- monoclinic hafnium oxide (P21/c, No. 14), substitutional phosphorus impurity at the oxygen site (PO), on the O site with 3 Hf neighbours at a mean 2.08 Å, net spin 1 μB at charge +6 and 0 μB at charge +5, in a metastable form at charge +5: HSE06 (remark: it has rearranged away from the named sites; one charge is never the lowest (negative U); an unsure charge correction; one vibration describes it poorly; the host also self-traps holes; such barriers missed their lab check, and real ones can be far lower) classical hole capture barrier at charge +5 from the configuration coordinate diagram 0.15 eV, Eb (Marcus), hole capture, q = +5 0.07 eV